Simulation summary

crystal	symmetry	method	result
Sr2Au3Ga4Sb	P-4m2	DFT-r2SCAN	Au–Ga nearest-neighbor distance 2.53 Å; Ga–Sb nearest-neighbor distance 2.77 Å; Sr–Ga nearest-neighbor distance 3.41 Å
Sr3Ni	Cmcm	r2SCAN+rVV10	ε2 at 3 eV excluding the intraband (Drude) term 4.4; ε2 at 5 eV excluding the intraband (Drude) term 1.6
CaYIO6	P-31c	DFT-r2SCAN	cell volume per atom 14 Å^3/atom
CdNp4O12	C2/m	r2SCAN+U	O 2p PDOS per atom integrated over occupied states 4.5; oxygen 2p band centre (filled states only, valence band top at zero) -2.82 eV
FeRhPdPt	I-4m2, no. 119	DFT-r2SCAN	ε2 at 0.5 eV excluding the intraband (Drude) term 55; ε2 at 0.75 eV excluding the intraband (Drude) term 46; ε2 at 1 eV excluding the intraband (Drude) term 47; ε2 at 1.25 eV excluding the intraband (Drude) term 46; ε2 at 1.5 eV excluding the intraband (Drude) term 46; ε2 at 2 eV excluding the intraband (Drude) term 34
Ag3(AsO4)2	P-1, no. 2	DFT-HSE06	computed band gap in one spin channel 2.53 eV
ScMnCoGe2	I-4m2	DFT-r2SCAN	Co–Ge nearest-neighbor distance 2.40 Å; Mn–Ge nearest-neighbor distance 2.40 Å; Sc–Ge nearest-neighbor distance 2.95 Å
Ti4Rh15Sn	P4/mmm, no. 123	DFT-r2SCAN	Drude plasma energy ħΩ_p 4.41 eV; square root of the mean-square Fermi velocity 3.43 ×10⁵ m/s; electrical resistivity times electron MFP 9.89 ×10⁻¹⁶ Ω m²; lowest Drude plasma frequency 3.48 eV; maximum plasma frequency 4.80 eV; ρλ product along the best axis 8.27 ×10⁻¹⁶ Ω m²